Simulation summary

According to r2SCAN, an ordered alloy with gallium at a site fraction x = 1/4 on the indium sublattice of InP (indium phosphide) in F-43m, No. 216 (neutral In3GaP4 supercell, space group P-43m, (111)[11-2] shear, all other stress components relaxed) has a length of the most stretched In–P bond at 0% shear strain of 2.547 Å, a length of the most stretched In–P bond at 1.4% shear strain of 2.551 Å, a length of the most stretched In–P bond at 3.5% shear strain of 2.555 Å, a length of the most stretched In–P bond at 7% shear strain of 2.564 Å, a length of the most stretched In–P bond at 10.5% shear strain of 2.572 Å and a length of the most stretched In–P bond at 14% shear strain of 2.580 Å.